Task: estimate the r2SCAN on HSE06 geometries result for calcium substituting for aluminum adjacent to carbon substituting for aluminum in α-Al<sub>2</sub>O<sub>3</sub> (charge -1, spin 1/2, about C1 symmetry, nucleus: Al with 6 O at 1.83 to 1.97 Å, 2.7 Å from the atom with the most spin) (remark: the isotropic part lacks core polarization).
Answer: ²⁷Al isotropic hyperfine coupling constant 34.2 MHz and ²⁷Al dipolar hyperfine coupling b (A<sub>∥</sub> = a<sub>iso</sub> + 2b) 2.35 MHz

Q: What does r2SCAN on HSE06 geometries give for silver substituting for aluminum in aluminum nitride AlN (charge 0, spin 1, about C1 symmetry, nucleus: Al with 4 N at 1.87 to 1.89 Å, 1.87 Å from the atom with the most spin, the higher in axial coupling's size of 2 such) (remark: the isotropic part lacks core polarization)?
A: The ²⁷Al isotropic hyperfine coupling constant is -10.0 MHz and the ²⁷Al dipolar hyperfine coupling b (A<sub>∥</sub> = a<sub>iso</sub> + 2b) is 0.42 MHz.